We ran DFT-PBEsol on MgZn₄S₄Se in R3m (-0.75% equibiaxial strain in (101̄0)) and found that its volume per atom is 20 A^3/atom.
When Na₃PaF₈ (sodium protactinium fluoride) in I4/mmm is calculated with DFT-PBEsol, the lowest optical phonon frequency at Γ (imaginary shown as negative) is 49.50 cm^-1, the average ε∞ is 2.270, the isotropically averaged refractive index n(λ → ∞) is 1.507 and the birefringence (ne − no) is -0.012.
We ran GFN1-xTB (tight binding) on Ga₆N₅P in Cm (+3% equibiaxial strain in (001)) and found that its E(ε) − E(0) is 12.05 meV per atom and its mean in-plane stress σ∥ (positive = tensile) is 4.263 GPa.
We ran DFT-PBEsol on MnTe (manganese telluride) in Cmcm (ε_[010] = -1.2%, uniaxial) and found that its longest Te bond length in the first coordination shell is 2.809 angstrom and its average transverse strain is 0.560 %.